DFT results

BaHf4S8 (space group R-3m), neutral Ar interstitial, 26-atom cell
functional: DFT-r2SCAN
largest displacement of a host atom: 0.147 Å

Sr-Mg-In compound SrMg4In8 (space group C2/m, monoclinic), neutral interstitial Mg (Mg_i), calculated in a cell of 26 atoms
functional: DFT-r2SCAN
largest displacement of a host atom: 0.663 Å

WMo3C2 (tungsten molybdenum carbide) (space group P2, monoclinic), neutral interstitial Mo (Mo_i), calculated in a cell of 24 atoms
functional: DFT-r2SCAN
largest displacement of a host atom: 0.718 Å

CuAlGe (space group F-43m), neutral Al interstitial, 24-atom cell
functional: DFT-r2SCAN
largest displacement of a host atom: 0.132 Å

NaCl-type indium arsenide, neutral Au interstitial (Au_i), calculated in a cell of 32 atoms
functional: DFT-r2SCAN
largest displacement of a host atom: 0.334 Å

La-Ag-Zn compound LaAg4Zn8 (space group C2/m, monoclinic), neutral C interstitial (C_i), calculated in a cell of 26 atoms
functional: DFT-PBEsol
largest displacement of a host atom: 0.147 Å

CsCdVCl6 (cesium cadmium vanadium chloride) (space group P312, trigonal), neutral interstitial Cl (Cl_i), calculated in a cell of 27 atoms
functional: DFT-r2SCAN
largest displacement of a host atom: 1.311 Å

SrAg2SiSSe3 (space group P1, triclinic), neutral missing Se atom (v_Se) (site 1 of 3), calculated in a cell of 32 atoms
functional: DFT-HSE06
largest displacement of a host atom: 1.558 Å